Simulation summary

Compound, Symmetry, Functional, Result, measured
SnK2Se3, #2, HSE06, theoretical minimum direct band gap 2.63 eV; theoretical band gap including spin-orbit coupling 2.57 eV, -
MoTaCa2O6, #14, r²SCAN+U, theoretical minimum direct band gap 2.74 eV; theoretical band gap including spin-orbit coupling 2.49 eV, -
TlSb3S5, #14, HSE06, theoretical minimum direct band gap 2.14 eV, -
Ba3SrTa2O9, P63/mmc, HSE06, theoretical minimum direct band gap 5.55 eV; theoretical band gap including spin-orbit coupling 5.51 eV; theoretical density 6.69 g cm⁻³; decomposition energy ΔEd (compound minus competing phases) 18 meV per atom, -
ThNiSn, F-43m, HSE06, theoretical minimum direct band gap 0.62 eV, -
SnCu2Tl2S4, #72, HSE06, theoretical minimum direct band gap 1.75 eV; theoretical density 6.16 g cm⁻³; decomposition energy ΔEd (compound minus competing phases) 17 meV per atom, -
Ga3CuP2Se2, #115, HSE06, theoretical minimum direct band gap 1.55 eV; theoretical band gap including spin-orbit coupling 1.50 eV; theoretical density 4.81 g cm⁻³; decomposition energy ΔEd (compound minus competing phases) 9 meV per atom, -
MgGeP2, I-42d, HSE06, theoretical minimum direct band gap 2.07 eV; theoretical band gap including spin-orbit coupling 2.07 eV, "MgGeP2 (sphalerite, F-43m): band gap = 2.0 eV"
In2MgCu2S5, #20, HSE06, theoretical minimum direct band gap 1.57 eV, -
NaAsTe2, #166, HSE06, theoretical minimum direct band gap 1.54 eV, -
Li2C6N9H2Cl, P1, r²SCAN+rVV10, theoretical minimum direct band gap 3.12 eV, -
BeAg2SiTe4, #82, HSEsol, theoretical minimum direct band gap 1.88 eV; theoretical band gap including spin-orbit coupling 1.51 eV; theoretical density 5.84 g cm⁻³; decomposition energy ΔEd (compound minus competing phases) -13 meV per atom, -
Bi2SrO4, #12, r²SCAN+rVV10, theoretical minimum direct band gap 3.17 eV, -
SnZnCu2Te2Se2, #5, HSE06, theoretical minimum direct band gap 0.57 eV, -
δ-SrSiO3, -, PBE0, theoretical minimum direct band gap 6.93 eV; theoretical band gap including spin-orbit coupling 6.93 eV; theoretical density 3.81 g cm⁻³; decomposition energy ΔEd (compound minus competing phases) 20 meV per atom, "SrSiO3 (monoclinic, C2/c): density = 3.65 g/cm³"
CdAlSbSe, R3m, HSE06+D3, theoretical minimum direct band gap 1.36 eV; theoretical density 5.09 g cm⁻³; decomposition energy ΔEd (compound minus competing phases) -4 meV per atom, -